Computed values

Q: What does HSE12s give for NbCoGa2 (space group P4/mmm) (-3% uniaxial strain along [100]) (remark: doubtful)?
A: The energy difference ΔE with respect to the unstrained lattice is 7.122 meV per atom and the σ<sub>uniaxial</sub> (tensile > 0) is -4.145 GPa.

Q: What does SevenNet-l3i5 (machine-learned potential) give for Zr<sub>2</sub>SiSb<sub>3</sub> (space group P-4m2, #115)?
A: The formation enthalpy is -0.58 eV per atom.

Q: What does DFT (LDA) give for RuPtP (space group F-43m, #216)?
A: The volume per atom is 14.1 Å3/atom.

Task: estimate the SOGGA result for MgGa2S3Se (space group P1).
Answer: m<sub>h</sub>* (harmonic average over directions) 0.584 m0